Calculations on Pb4Cd2SeS3Te2 (space group No. 8) with MACE-MPA-0 (machine-learned potential) yield an average volume per atom of 28.1 Å³/atom.